Simulation summary

According to PBEsol, K2O5SiTi (C2/m, #12) (compare: mixture) has a V0 (PBEsol) of 18.14 Å^3/atom and an energy of formation ΔEf (GGA-PBEsol) of -2.632 eV per atom.

At the PBEsol level, AsSbY2 (R-3m, #166) (compare: mixture) shows a V0 (PBEsol) of 26.07 Å^3/atom and an energy of formation ΔEf (GGA-PBEsol) of -1.386 eV per atom.